DFT results

Crystal; Space group; System; Method; Remark; Result
tetragonal Al6NiIrRu4; P4mm; neutral Vac_Ru (site 3 of 4), 48-atom supercell; HSE06; -; density of states within about 0.4 eV of the Fermi level 0.346 states/eV per atom
TaW3S5Se3; Cm; neutral Se-on-W antisite (site 2 of 3), 24-atom cell, from the pure elements; vdW-DF-cx; doubtful: it includes the strain energy of another functional's geometry; formation energy 4.7 eV
RuPt2; I4/mmm; neutral Ru-on-Pt antisite, 27-atom cell, Ru-rich; SevenNet-l3i5 (machine-learned potential); -; formation energy 0.1 eV
monoclinic WTaSi4; C2/m; Sb_Si (next to 5 Si, 4 Ta and 1 W), site fraction 1/24; r²SCAN; -; density of states within about 0.4 eV of the Fermi level 0.228 states/eV per atom
Li2TlMnBr6; P-1; -; HSE06; -; largest spin moment on one atom 4.069 μB
KHBr2; I4/mcm; (100) surface, 3.6 Å film; HSE06; -; calculated band gap 5.8 eV
tetragonal Mo2Ta; P4/mmm; (110) surface plane, film thickness 9.0 Å; GGA-PBEsol; doubtful; density of states within about 0.2 eV of the Fermi level 0.762 states/eV per atom
cubic Zr4O; Pm-3m; neutral Vac_Zr (12-fold site), 40-atom supercell; SCAN+rVV10; -; density of states within about 0.4 eV of the Fermi level 0.805 states/eV per atom
monoclinic ordered InAs0.2Sb0.8; C2/m; neutral Vac_Sb (site 2 of 2), 30-atom supercell; HISS; -; density of states within about 0.4 eV of the Fermi level 0.410 states/eV per atom
orthorhombic AuAg2Ca3PSb2; Amm2; -; PET-OMat-S (machine-learned potential); doubtful: the cell and its end members may not have kept one structure; energy of mixing from Ca3Ag3PSb2 and Ca3Au3PSb2 in the P-62m structure 0.532 meV/atom
Pd8Si2S; P-1; neutral Pd vacancy (13-fold site), 33-atom cell; r²SCAN; -; "mean outward shift of the defect site's first shell of neighbours -0.097 Å; largest shift of a host atom 0.938 Å"
tetragonal Ti2Ge; P4/nmm; neutral Ti_i, 24-atom supercell, Ti-rich conditions; LDA; doubtful: it includes the strain energy of another functional's geometry; formation energy 2.2 eV
V4Cr; R-3m; (10-11) surface, 13.8 Å film; HSE06; -; calculated band gap 0.0 eV
trigonal CoNbP; P31m; neutral Vac_Nb, 27-atom supercell; r²SCAN+rVV10; -; density of states within about 0.4 eV of the Fermi level 0.722 states/eV per atom
Al2NiSc; -; (001)-oriented slab, ~13 Å thick, outermost Al replaced by Ga; HISS; -; calculated band gap 0.0 eV
Zr2Nb2CN3; R3m; -; GGA-PBEsol; -; "elastic constant C33 467.5 GPa; elastic constant C44 213.6 GPa; Poisson's ratio (Hill average) 0.252; longitudinal speed of sound in a polycrystal 8.176 km/s; transverse speed of sound in a polycrystal 4.708 km/s; elastic Debye temperature 693.8 K"
rutile VO2; P42/mnm; Se substituting for O, 6.25% Se; r²SCAN; -; "lattice constant a 4.858 Å; lattice constant c 2.864 Å; mean distance from the doped site to its 3 nearest neighbours 2.448 Å; change in volume per atom 13.90 %"
NiS2; -; (100) film, about 9 Å thick; PBEsol+DMFT; -; "largest lasting moment of a d shell in the paramagnet 0.318 μB; largest instantaneous moment of a d shell 1.101 μB; mass enhancement of the quasiparticles 1.629"
monoclinic BaHCl2; P2/m; -; r²SCAN; -; "density 3.478 g/cm³; mean distance to the nearest neighbour 2.449 Å; lattice constant a 5.183 Å; lattice constant b 5.226 Å; lattice constant c 7.377 Å; β of the conventional cell 90.70 °"
In2GaAlO6; P1; neutral O vacancy (next to 2 Al and 1 In), 30-atom cell, from the pure elements; GGA-PBEsol; -; formation energy 3.6 eV
FePtPdNi; R3m; (11-20) surface, 8.0 Å film; r²SCAN; -; net magnetic moment 1.2 μB/atom
orthorhombic RhTi; Cmcm; (001) surface plane, film thickness 8.5 Å; HISS; -; work function 4.5 eV
LuAlO3; Imma; neutral Lu vacancy, 40-atom cell, from the pure elements; GGA-PBEsol; -; formation energy 12.5 eV
HgAl2Te2Se2; P1; -; LDA; -; volume 28 Å³/atom
trigonal AsTe2; P-3m1; (10-11) surface plane, film thickness 15.0 Å; PBEsol+D3(BJ); doubtful: it includes the strain energy of another functional's geometry; surface energy 0.8 J/m2
NbRhCuIn; F-43m; -; PET-OMat-S (machine-learned potential); -; lowest optical phonon at the zone centre (negative if imaginary) 110.0 cm⁻¹
tetragonal MnW3V4; P4/mmm; (110) surface plane, film thickness 8.5 Å; r²SCAN; -; "mean distance to the nearest neighbour 2.513 Å; distance between the film's outermost nuclei 6.473 Å; shortest distance between two atoms 2.315 Å"
Mn2IrCo2NiGa2; P-4m2; Pt substituting for Ni, 1 in 4; GGA-PBEsol; -; substitution energy -0.3 eV
monoclinic Al5InN3As3; Cm; -; SOGGA; doubtful: it includes the strain energy of another functional's geometry; formation energy -0.4 eV/atom
orthorhombic AuPtCa2; Amm2; (010) surface plane, film thickness 3.9 Å; r²SCAN; -; work function 2.6 eV
rhombohedral SnCu2Cl6; R3; 2D slab, 1L; HISS; -; mean electron effective mass 0.75 m_e
tetragonal ordered Ge0.125Si0.875; P-4m2; neutral Ge_i, 64-atom supercell; HSE06; -; "calculated widest gap near the Fermi level 1.021 eV; calculated gap between filled and empty levels 0.000 eV"